Simulation summary

1. InGaZnO$_4$ in a low-density amorphous state at 5.24 g/cm³, Zn atom (with a share of the trapped electrons; neighbours O at 1.89 and 1.95 Å; nearest metal Zn at 2.56 Å; 1.77 Å from the defect) at an O vacancy holding one H (charge -1; as H on metal; the missing O was bonded to 1 In and 2 Zn; nearest metals In at 1.7 Å, Zn at 1.8 Å, Zn at 1.9 Å, Zn at 2.5 Å and Zn at 3.2 Å): DFT (r2SCAN) (remark: not checked against measurements; a learned potential made the glass; metals trap two of the electrons, and in HSE06 such forms are almost never as stable as charge +1; without the cell's charged background, about 0.2 eV higher per unit of positive charge; with the core hole its sign may differ) initial-state Zn 1s binding-energy shift (relative to its element's mean in the defect-free film) 0.95 eV, initial-state Zn 1s binding-energy shift (relative to the same atom without the defect) 0.95 eV